Computed values

Calculations on BeCu2SnTe4 (space group I-4, tetragonal) with r2SCAN+rVV10 and r2SCAN yield an elastic modulus c11 of 81.1 GPa, an elastic modulus c12 of 45.0 GPa, an elastic modulus c13 of 44.7 GPa, an elastic modulus c33 of 80.1 GPa, an elastic modulus c44 of 36.4 GPa and an elastic modulus c66 of 36.5 GPa.
With r2SCAN, we obtain for Bi6O16P2Ti (space group C2, monoclinic) an elastic modulus c44 of 35.5 GPa, an elastic modulus c55 of 41.7 GPa, an elastic modulus c66 of 25.7 GPa, an elastic modulus c15 of 13.6 GPa, an elastic modulus c25 of 3.4 GPa and an elastic modulus c35 of 12.0 GPa.
With r2SCAN+rVV10 and r2SCAN, we obtain for CuAu-ordered In0.5Al0.5As (space group P-4m2, tetragonal) an elastic modulus c11 of 124 GPa, an elastic modulus c12 of 29.8 GPa, an elastic modulus c13 of 52.9 GPa, an elastic modulus c33 of 98.4 GPa, an elastic modulus c44 of 46.2 GPa and an elastic modulus c66 of 23.9 GPa.
Calculations on K3LiO7P2 (space group C2221, orthorhombic) with r2SCAN yield an elastic modulus c11 of 74.3 GPa, an elastic modulus c12 of 33.1 GPa, an elastic modulus c13 of 26.1 GPa, an elastic modulus c22 of 76.7 GPa, an elastic modulus c23 of 19.7 GPa and an elastic modulus c33 of 86.2 GPa.
With r2SCAN, we obtain for ordered ZnSiAs1.5P0.5 (space group C2, monoclinic) an elastic modulus c46 of 0.9 GPa.
Calculations on AsPSnZn (space group Cc, monoclinic) with r2SCAN yield an elastic modulus c46 of 0.1 GPa.
With r2SCAN, we obtain for Ho3TaO7 (space group C2221) an elastic modulus c11 of 196 GPa, an elastic modulus c12 of 83.1 GPa, an elastic modulus c13 of 115 GPa, an elastic modulus c22 of 312 GPa, an elastic modulus c23 of 117 GPa and an elastic modulus c33 of 331 GPa.
With r2SCAN+U and HSE06, we obtain for MnO6SeSr (space group P312, trigonal) an elastic modulus c11 of 261 GPa, an elastic modulus c12 of 106 GPa, an elastic modulus c13 of 61.0 GPa, an elastic modulus c33 of 147 GPa, an elastic modulus c44 of 47.5 GPa and an elastic modulus c15 of -21.2 GPa.
Calculations on AgHgAsS3 (space group Cc) with r2SCAN yield an elastic modulus c46 of -6.2 GPa.
With r2SCAN, we obtain for ordered Sr1.25Ca0.75Si (space group Pm, monoclinic) an elastic modulus c46 of -1.1 GPa.
With r2SCAN, we obtain for Cd3O2S (space group Cc, monoclinic) an elastic modulus c11 of 119 GPa, an elastic modulus c12 of 78.7 GPa, an elastic modulus c13 of 67.5 GPa, an elastic modulus c22 of 119 GPa, an elastic modulus c23 of 72.4 GPa and an elastic modulus c33 of 118 GPa.
With r2SCAN and PBEsol+U, we obtain for Fe2OTe3Zn2 (space group P-4m2, tetragonal) an elastic modulus c11 of 88.6 GPa, an elastic modulus c12 of 36.1 GPa, an elastic modulus c13 of 50.3 GPa, an elastic modulus c33 of 85.4 GPa, an elastic modulus c44 of 23.3 GPa and an elastic modulus c66 of 15.8 GPa.
Calculations on F4MnZn (space group Pnc2, orthorhombic) with r2SCAN+U and HSE06 yield an elastic modulus c11 of 142 GPa, an elastic modulus c12 of 86.8 GPa, an elastic modulus c13 of 64.0 GPa, an elastic modulus c22 of 121 GPa, an elastic modulus c23 of 83.8 GPa and an elastic modulus c33 of 120 GPa.
With r2SCAN, we obtain for CsIMoO6 (space group Pna21, orthorhombic) an elastic modulus c11 of 49.6 GPa, an elastic modulus c12 of 18.0 GPa, an elastic modulus c13 of 20.5 GPa, an elastic modulus c22 of 68.6 GPa, an elastic modulus c23 of 22.4 GPa and an elastic modulus c33 of 80.6 GPa.
With r2SCAN+U and HSE06, we obtain for CaMnO6Te (space group P312, trigonal) an elastic modulus c11 of 271 GPa, an elastic modulus c12 of 112 GPa, an elastic modulus c13 of 61.7 GPa, an elastic modulus c33 of 130 GPa, an elastic modulus c44 of 49.5 GPa and an elastic modulus c15 of -14.6 GPa.
Calculations on AgCrS4Ti (space group Cm, monoclinic) with r2SCAN and PBEsol+U yield an elastic modulus c44 of 40.8 GPa, an elastic modulus c55 of 28.9 GPa, an elastic modulus c66 of 8.4 GPa, an elastic modulus c15 of 2.5 GPa, an elastic modulus c25 of 1.1 GPa and an elastic modulus c35 of -18.1 GPa.
With r2SCAN, we obtain for As3O9Y (space group Cc, monoclinic) an elastic modulus c44 of 24.3 GPa, an elastic modulus c55 of 18.1 GPa, an elastic modulus c66 of 28.4 GPa, an elastic modulus c15 of -10.9 GPa, an elastic modulus c25 of -1.2 GPa and an elastic modulus c35 of -3.0 GPa.
With r2SCAN, we obtain for ClO4PSn2 (space group Ama2, orthorhombic) an elastic modulus c44 of 20.2 GPa, an elastic modulus c55 of 22.8 GPa and an elastic modulus c66 of 15.0 GPa.
Calculations on CrGeSbO6 (space group P42nm) with r2SCAN+U and HSE06 yield an elastic modulus c11 of 306 GPa, an elastic modulus c12 of 196 GPa, an elastic modulus c13 of 153 GPa, an elastic modulus c33 of 515 GPa, an elastic modulus c44 of 133 GPa and an elastic modulus c66 of 237 GPa.
Calculations on BaFe2F8 (space group C2) with r2SCAN+U and HSE06 yield an elastic modulus c11 of 104 GPa, an elastic modulus c12 of 45.6 GPa, an elastic modulus c13 of 40.6 GPa, an elastic modulus c22 of 99.7 GPa, an elastic modulus c23 of 45.4 GPa and an elastic modulus c33 of 115 GPa.
With r2SCAN+rVV10 and r2SCAN, we obtain for Hg3AsSe4I (space group P63mc) an elastic modulus c11 of 67.9 GPa, an elastic modulus c12 of 28.1 GPa, an elastic modulus c13 of 17.7 GPa, an elastic modulus c33 of 24.6 GPa and an elastic modulus c44 of 11.1 GPa.
With r2SCAN, we obtain for N4Sr3W (space group Pmn21, orthorhombic) an elastic modulus c11 of 113 GPa, an elastic modulus c12 of 83.4 GPa, an elastic modulus c13 of 64.5 GPa, an elastic modulus c22 of 118 GPa, an elastic modulus c23 of 62.9 GPa and an elastic modulus c33 of 78.5 GPa.
With r2SCAN+rVV10 and r2SCAN, we obtain for Se (space group C2221, orthorhombic) an elastic modulus c44 of 13.8 GPa, an elastic modulus c55 of 3.1 GPa and an elastic modulus c66 of 4.0 GPa.
Calculations on AlGaMgSe4 (space group I-4, tetragonal) with r2SCAN+rVV10 and r2SCAN yield an elastic modulus c11 of 57.1 GPa, an elastic modulus c12 of 25.4 GPa, an elastic modulus c13 of 35.1 GPa, an elastic modulus c33 of 57.6 GPa, an elastic modulus c44 of 33.1 GPa and an elastic modulus c66 of 26.5 GPa.
Calculations on Ni3O16Te2Ti3 (space group Cm, monoclinic) with r2SCAN+U and HSE06 yield an elastic modulus c44 of 44.8 GPa, an elastic modulus c55 of 53.8 GPa, an elastic modulus c66 of 64.4 GPa, an elastic modulus c15 of 15.6 GPa, an elastic modulus c25 of 7.9 GPa and an elastic modulus c35 of 14.8 GPa.
Calculations on GeSr4Te5 (space group I4, tetragonal) with r2SCAN+rVV10 and r2SCAN yield an elastic modulus c11 of 83.3 GPa, an elastic modulus c12 of 18.1 GPa, an elastic modulus c13 of 9.4 GPa, an elastic modulus c33 of 84.8 GPa, an elastic modulus c44 of 12.5 GPa and an elastic modulus c66 of 25.2 GPa.
With r2SCAN, we obtain for Ag3F7Ge (space group Cm, monoclinic) an elastic modulus c11 of 46.1 GPa, an elastic modulus c12 of 38.7 GPa, an elastic modulus c13 of 42.1 GPa, an elastic modulus c22 of 67.9 GPa, an elastic modulus c23 of 53.1 GPa and an elastic modulus c33 of 69.3 GPa.
With r2SCAN+rVV10 and r2SCAN, we obtain for BaAg2GeSe4 (space group I222) an elastic modulus c11 of 96.8 GPa, an elastic modulus c12 of 44.8 GPa, an elastic modulus c13 of 31.7 GPa, an elastic modulus c22 of 51.4 GPa, an elastic modulus c23 of 25.0 GPa and an elastic modulus c33 of 49.2 GPa.
Calculations on ordered AgInTe1.5S0.5 (space group C2, monoclinic) with r2SCAN+rVV10 and r2SCAN yield an elastic modulus c11 of 64.2 GPa, an elastic modulus c12 of 40.7 GPa, an elastic modulus c13 of 32.2 GPa, an elastic modulus c22 of 59.1 GPa, an elastic modulus c23 of 41.3 GPa and an elastic modulus c33 of 59.5 GPa.
Calculations on SeTe2 (space group P63mc, hexagonal) with r2SCAN+rVV10 and r2SCAN yield an elastic modulus c11 of 67.7 GPa, an elastic modulus c12 of 23.9 GPa, an elastic modulus c13 of 15.5 GPa, an elastic modulus c33 of 30.5 GPa and an elastic modulus c44 of 9.2 GPa.
Calculations on In2Se2Te2Zn (space group C2, monoclinic) with r2SCAN+rVV10 and r2SCAN yield an elastic modulus c46 of 0.2 GPa.
With r2SCAN, we obtain for langasite-type Ga3O14Si2Sr3Ta an elastic modulus c11 of 158 GPa, an elastic modulus c12 of 68.1 GPa, an elastic modulus c13 of 76.1 GPa, an elastic modulus c33 of 201 GPa, an elastic modulus c44 of 55.2 GPa and an elastic modulus c14 of 3.1 GPa.